First-principles data

## m-zirconium dioxide, La$_{Zr}$–Y$_{Zr}$ complex, charge -1, spin 1/2, about C1 symmetry, nucleus: Zr with 7 O at 2.02 to 2.37 Å, 2.08 Å from the atom with the most spin
r²SCAN on HSE06 geometries results
remark: this charge is never the stable one; the isotropic part lacks core polarization; in a test radical the isotropic part was over 25% off the all-electron value
anisotropic component (A∥ − A$_{iso}$)/2 of the ⁹¹Zr hyperfine tensor: -1.15 MHz

## exchange reaction SiBr$_{4}$(g) + Ga(CH$_{3}$)$_{3}$(g) → SiBr$_{3}$CH$_{3}$(g) + Ga(CH$_{3}$)$_{2}$Br(g)
ωB97X-D3(BJ) results
298 K reaction entropy at 1 bar: 12.1 J/(mol K)
ΣZPE(products) − ΣZPE(reactants): 5.2 kJ/mol

## an extra Re atom in amorphous Cu50Ta50, relaxed from the largest voids, mean over sites
PBEsol on r²SCAN geometries results
remark: not checked against measurements; a learned potential made the glass
E$_{sol}$ vs. bulk Re: 0.77 eV

## gaseous FeCp(OH), name: (cyclopentadienyl)(hydroxo)iron
binary-encounter-Bethe (BEB) theory on G0W0 levels//ωB97X-D3(BJ) results
remark: not checked against measurements
Maxwellian EII rate coefficient at kT_e = 2 eV: 6.2e-16 m³/s
Maxwellian EII rate coefficient at kT_e = 3 eV: 4.2e-15 m³/s
Maxwellian EII rate coefficient at kT_e = 5 eV: 2.4e-14 m³/s
Maxwellian EII rate coefficient at kT_e = 10 eV: 1.2e-13 m³/s

## HfZrO4 [P21], K on Hf's site, an ordered alloy
r²SCAN with HSE06 band edges results
remark: a further charge may be stable
q$_{max}$ (stable charge states): 2 e
q$_{min}$ (lowest stable charge state): -3 e

## product complex of the gas-phase ligand exchange Sn(N(CH3)2)4 + Al(CH3)3 → Sn(N(CH3)2)3(CH3) + Al(N(CH3)2)(CH3)2, total electron spin 0
ωB97M-V//ωB97X-D3(BJ) results
remark: not checked against measurements
relative enthalpy at 298 K (vs. separated reactants): -209.9 kJ/mol

## C dangling bond (backed by three Si, a C adatom over a second-layer C) with added F near the interface of nitrided SiO2 on the polar faces of 4H-SiC, interface 1, 4H-SiC(0001) (Si face) against nitrided a-SiO$_{2}$, site 0.4 Å into the SiO$_{2}$
r2SCAN meta-GGA results
remark: one site in one model; a metastable level in HSE06; a lower structure may be missing; the same calculation in HSE06 missed its lab check
E$_{t}$ − E$_{v}$ (+2/+1), 4H-SiC: 0.73 eV

## a-Ga$_{2}$O$_{3}$, O atom (bonded to 4 Ga; 2.84 Å from the defect) at interstitial H (charge +1; as a hydroxyl; nearest metals Ga at 2.5 Å, Ga at 2.5 Å, Ga at 2.7 Å, Ga at 2.9 Å and Ga at 3.1 Å)
HSE06 on r²SCAN geometries results
remark: such values missed their lab check; a learned potential made the glass
C_Q(¹⁷O): -1.22 MHz

## 4H-silicon carbide, Ir$_{i}$ center, 4H polytype, charge +3, atom: Ir with 6 C at 2.18 to 2.21 Å and 6 Si at 2.20 to 2.69 Å, part of the defect
r2SCAN meta-GGA results
QTAIM atomic charge of Ir in the ground state: -0.12 e

## cubic diamond (carbon), W$_{C}$ center, charge state -1, 1 unpaired electron, free-carrier scattering neglected
r²SCAN + T-matrix and Boltzmann transport results
remark: this method missed its lab check on dopants that give free carriers; leaves out scattering by the defect's spin or reorientation; rough, as it's largely extrapolated to long waves; rough, as its electronic state depends on the k-points; the force constants are rough
κ$_{lat}$(300 K) at a defect concentration of 1×10²¹ cm⁻³: 72.8 W m-1 K-1

## amorphous In-Ga oxide (In:Ga = 1:1), H atom (neighbours Ga at 1.67 Å (which has 3 O), Ga at 1.89 Å (4 O); nearest O at 2.52 and 2.54 Å) at an O vacancy holding one H (charge +1; as H on metal; the missing O was bonded to 3 Ga; nearest metals Ga at 1.7 Å, Ga at 2.0 Å, Ga at 2.3 Å, Ga at 3.3 Å and In at 3.5 Å)
HSE06 on r²SCAN geometries results
remark: such values missed their lab check, which had only other elements; a learned potential made the glass
²H quadrupolar coupling constant (C_Q): 0.075 MHz
electric field gradient asymmetry parameter: 0.08

## aqueous oxidation of the Si-Ge bond of Si(OH)-Ge at a corner of a ten-atom cage cut from silicon and capped with H, as on a (111) face, with Si elsewhere (a cluster model of SiGe) by peracetic acid, 3 additional explicit water molecules, 1 M etchant, stepwise oxidation
ωB97M-V/SMD//B3LYP-D4 results
remark: this method missed its lab check; ωB97M-V's barriers for Ge and SiGe are far above those from measured etch rates
ΔG‡ at 25 °C (maximum rise in G from the reactants or any prior minimum): 88.0 kJ/mol
log₁₀(k$_{TST}$/s⁻¹) per bond (25 °C, [etchant] = 1 M): -2.6
per-bond log_10(k$_{TST}$/L mol⁻¹ s⁻¹) at 25 °C in the dilute limit: -2.6